Simulation summary

MgCu2-type SrAl2, Ba substituting for Sr, 6.25% Ba substitution
functional: DFT-PBEsol
near-Fermi-level density of states (DOS, window half-width ≈ 0.4 eV): 0.505 states/eV per atom

TaMoCo2 (space group Pmmm)
functional: DFT-PBE
near-Fermi-level density of states (DOS, window half-width ≈ 0.2 eV): 0.901 states/eV per atom
average vF: 4.113 10⁵ m/s

ordered Sn0.5Ge0.25Si0.25 (11-20) surface (space group R3m), H-capped slab of thickness 6.4 Å
functional: DFT-HSE06
IP: 5.03 eV

Sn2GeSeTe2 (space group P3m1), Sb substituting for Te (next to 3 Ge and 3 Sn), 1 in every 8 substituted
functional: SevenNet-l3i5 (machine-learned potential)
ΔE_sub: 0.66 eV